| Formula | Space group | System | Theory | Remark | ¹⁸³W isotropic hyperfine coupling constant [MHz] |
|---|---|---|---|---|---|
| 3C-SiC | F-43m | point defect W_{Si}, 3C polytype, charge 0, spin 1, about Td symmetry, nucleus: W with 4 C at 2.03 Å, part of the defect and with the most spin | HSE06 hybrid DFT | transition-metal guests' couplings missed their lab check; much of the isotropic part may be the PAW potential's error; the PAW potential made test molecules' isotropic parts too large; the orbital term is left out, and may be large; the isotropic part lacks core polarization; in a test radical the isotropic part was over 25% off the all-electron value | -89.0 |